Computed values

With r²SCAN, we obtain for LiCuHgPbTe4 [No. 82] a ρ_calc of 6.316 g/cc, a nearest-neighbor distance averaged over all atoms of 2.668 angstrom, a cell parameter a of 6.463 angstrom, a c lattice constant of 12.45 angstrom, an average distance between Cu and its 4 nearest neighbours of 2.564 angstrom and an average distance between Li and its 4 nearest neighbours of 2.750 angstrom.